Calculated properties

* cubic GaS8V4 (F-43m), (001) facet, 9.8 Å film: DFT-PBE work function 5.14 eV
* rock-salt nickel oxide, (001) facet, 12.3 Å film: DFT-PBE (remark: doubtful) work function 4.42 eV [measured: NiO (Fm-3m): work function 4.87 eV (Richardson constant A = 9.1e-2 A/cm2/K2, thermionic emission)]
* tetragonal BGaP2 (P-4m2), (100) facet, 15.8 Å film: DFT (LDA) (remark: doubtful: the gap is so narrow that the bands may be crossed or inverted) calculated band gap 0.02 eV
* orthorhombic AsIn3P2 (Imm2): DFT-PBEsol volume 26.3 Å³ per atom
* tetragonal BrClTi (P4/nmm), (100) facet, 11.0 Å film: WC electron affinity 3.71 eV
* orthorhombic AlCu3 (Pmmm), neutral Al vacancy (V_Al), 32-atom cell, Al-rich: MACE-MPA-0 (machine-learned potential) defect formation energy 1.53 eV
* trigonal ordered Mg0.5Zn0.5Se (P3m1), (11-20) facet, 4.1 Å film: HSE06@PBE calculated band gap 3.81 eV
* AgPS3 (C2/m), (010) surface, 6.7 Å film: PET-MAD-S 1.6 (machine-learned potential) surface energy 0.17 J/m²
* CdI2-type iron(II) bromide, 2D sheet, 3 layers: DFT (LDA) density of states within about 0.2 eV of the Fermi level 1.000 states/eV per atom, spin polarisation near the Fermi level -100 %, largest spin moment on one atom 3.439 μB
* rutile iridium oxide, neutral O vacancy (V_O), 24-atom cell: DFT-r2SCAN mean outward shift of the defect site's first shell of neighbours -0.131 Å, largest shift of a host atom 0.208 Å
* RuCuAl4 (I422), (100) surface, 8.9 Å film: DFT-PBEsol surface energy 1.84 J/m²
* ScS, (110) film, about 11 Å thick, with La for the outermost Sc: optB88-vdW work function 2.86 eV